Calculated properties

When Ag2 O3 (Fdd2) is calculated with DFT-HSE06, the longest distance from Ag to its first shell of neighbours is 2.041 Å.
We ran DFT-r2SCAN on Ga12 Mo1 (Im-3) (remark: doubtful) and found that its formation energy is -0.04 eV/atom.